Simulation summary

h-boron nitride, Mg substituting for B complexed with a vacancy on the N sublattice (Mg<sub>B</sub>–V<sub>N</sub>), at the measured lattice, charge -1, spin 1/2, about Cs symmetry, nucleus: N with 3 B at 1.46 to 1.55 Å, 1.55 Å from the atom with the most spin, mean of 2 alike by HSE06 => ¹⁴N principal hyperfine coupling constant (smallest in magnitude) 0.81 MHz, ¹⁴N A-tensor eigenvalue of intermediate magnitude -2.67 MHz, ¹⁴N hyperfine A-tensor eigenvalue with the largest absolute value -2.88 MHz, core contribution to A<sub>iso</sub>(¹⁴N) -0.69 MHz
2H-aluminum nitride, Y substituting for Al complexed with a N interstitial (Y<sub>Al</sub>–N<sub>i</sub>), charge +2, spin 1/2, about C1 symmetry, nucleus: N with 1 N at 1.19 Å, 1 Al at 1.88 Å and 1 Y at 2.35 Å, part of the defect and with the most spin by HSE06 => ¹⁴N principal hyperfine coupling constant (smallest in magnitude) -12.4 MHz, ¹⁴N A-tensor eigenvalue of intermediate magnitude -15.3 MHz, ¹⁴N hyperfine A-tensor eigenvalue with the largest absolute value 76.8 MHz, core contribution to A<sub>iso</sub>(¹⁴N) -30.7 MHz